Simulation summary

Crystal, Space group, Case, Theory, Remark, "Equilibrium activation energy of diffusion by N vacancies, from its most stable site (Ta-rich) [eV]", "Equilibrium activation energy of diffusion by N vacancies, from its most stable site (N-rich) [eV]"
tantalum mononitride (TaN), P-6m2, "Ir dissolved, chemical potentials bounded by the elemental phases or spontaneous vacancy formation, competing compounds not considered", r²SCAN, this method missed its lab check, 7.95, 15.91